At the DFT (r2SCAN) level, Sr2NiH5 [I4mm] shows a volume of 12.9 Å³ per atom.
At the DFT (r2SCAN) level, Cu<sub>4</sub>PtO<sub>5</sub> [P2/m] shows a net moment of 0.00 μB per atom.
At the hybrid DFT (HSE06) level, Mg<sub>6</sub>PtO<sub>8</sub> [Cmmm] shows a calculated least direct gap of 4.25 eV.
According to DFT (r2SCAN), AuScO<sub>2</sub> [P6<sub>3</sub>/mmc] has a volume of 13.8 Å³ per atom.
According to DFT (r2SCAN), Na<sub>4</sub>Mg(CN<sub>2</sub>)<sub>3</sub> [Im-3m] has a density of 2.40 g/cm³, an energy above competing phases of -29 meV/atom and a cohesive energy of 4.77 eV/atom.
At the DFT (r2SCAN) level, GdAuSi [P-6m2] shows a bulk modulus of 104 GPa.
At the r²SCAN+U level, MgV<sub>2</sub>F<sub>6</sub> [P2<sub>1</sub>] shows a density of 3.70 g/cm³.
At the DD-r²SCANH with spin-orbit coupling level, ZnAl<sub>2</sub>Te<sub>4</sub> (zinc aluminum telluride) [I-4] shows a calculated band gap of 2.46 eV.
At the DFT (r2SCAN) level, Co<sub>7</sub>Mn<sub>2</sub>Se<sub>8</sub> [I-4m2] shows a density of 5.47 g/cm³ and a cohesive energy of 3.81 eV/atom.
At the r²SCAN+U level, Li<sub>2</sub>CoTcO<sub>4</sub> [P-1] shows a calculated band gap of 1.65 eV.
At the r²SCAN+rVV10 level, Au2IBr [I41md] shows a volume of 30.6 Å³ per atom.
According to DFT-PBE, Ti<sub>2</sub>PdCu [Pmmn] has a density of 7.34 g/cm³, an energy above competing phases of 64 meV/atom, a cohesive energy of 4.76 eV/atom and a states at Fermi level of 1.17 per eV per atom.
According to r²SCAN+rVV10, CsInSn<sub>2</sub>Se<sub>6</sub> [P1] has an energy of formation of -0.73 eV per atom.
At the hybrid DFT (HSE06) level, ThFe4P12 [Im-3] shows a calculated least direct gap of 1.26 eV.
According to DFT (r2SCAN), CaMg<sub>2</sub>InN<sub>3</sub> [P3m1] has a volume of 13.8 Å³ per atom.
At the optB86b-vdW level, ScSbO3 [R-3] shows an energy of formation of -2.54 eV per atom.